Calculated properties

Si2N2O/Si(001), Si dangling bond (backed by three Si, a centre of the Pb family) near the interface, 0.8 Å into the Si from interface 1, total charge 0, reaction: Si• + H2 → Si-H + H
functional: r²SCAN
remark: one path at one site in one model; the released atom ends up bonded, not free; an end point may not be fully relaxed; the same calculation in HSE06 missed its lab check
asymptotic reaction energy (separated reactants to separated products): 1.42 eV

a Ga dangling bond (backed by two As and one O) near the interface of Al2O3 on Ga-terminated GaAs(001), 0.5 Å into the GaAs from interface 2, the lower cation-terminated (001) face of GaAs against Al2O3, total charge 0, reaction: among the atoms of Ga• + HCl, a step that breaks Ga-As, O-Al, O-Al and O-H and forms Ga-H, Al-O and O-Al
functional: LC-ωPBE
remark: one path at one site in one model; an end point may not be fully relaxed; may include a change elsewhere in the stack; not checked against measurements
asymptotic reaction energy (separated reactants to separated products): 0.60 eV

silicon dangling bond back-bonded to three silicon atoms near the interface of Al2O3 with Si(001), 0.5 Å into the Si from interface 2, the lower (001) face of Si against Al2O3, total charge 0, reaction: Si• + HF → Si-F + H
functional: HSE06
remark: one path at one site in one model; the released atom ends up bonded, not free; an end point may not be fully relaxed; not checked against measurements
asymptotic reaction energy (separated reactants to separated products): 0.18 eV